- Rb2CuAgZn2S4 in C2/m: DFT-PBEsol ΔE_mix vs. Cmme RbAgZnS2 and Cmme RbCuZnS2 -0.423 meV/atom